Simulation summary

* Ta3Co4Ge4 in Immm: DFT-HSE06 formation energy -0.14 eV atom⁻¹
* InGa2TeSe2 in P3m1, at p = 2 GPa: r2SCAN+D3(BJ) atomic volume 26.4 Å³/atom
* SrNbF6 in Fm-3m, [110] axis strained by -3.6%, remaining dimensions unchanged: DFT-PBEsol reflectivity R(λ = 589 nm) 3.015 %, real part of the complex refractive index at 589 nm 1.420, k at 589 nm 0.004, real part of the complex refractive index at 193 nm 1.951, k at 193 nm 0.023
* Nb3Cr3Ge2 in R32, on the lattice of V3Cr3Ge2: DFT-PBEsol D(E) averaged from about 0.2 eV below to about 0.2 eV above EF 0.438 states/eV per atom